{"formula": "MgLaSn", "sg": "P63/mmc", "xc": "r2SCAN+D3(BJ)", "average DOS within approximately ±0.4 eV of the Fermi level [states/eV per atom]": 0.500}
{"formula": "ZnBa2Si3", "sg": "#69", "case": "magnesium-on-zinc substitution, substitution level 1/4", "xc": "r2SCAN+SOC", "average DOS within approximately ±0.4 eV of the Fermi level [states/eV per atom]": 0.405}
{"formula": "Cu4Y3Si2", "sg": "#12", "case": "neutral yttrium vacancy (site 2 of 2), periodic cell with 27 atoms", "xc": "PBEsol", "average DOS within approximately ±0.4 eV of the Fermi level [states/eV per atom]": 0.568}
{"formula": "Al4Ba2Si3Ge", "sg": "#21", "xc": "r2SCAN", "average DOS within approximately ±0.4 eV of the Fermi level [states/eV per atom]": 0.303}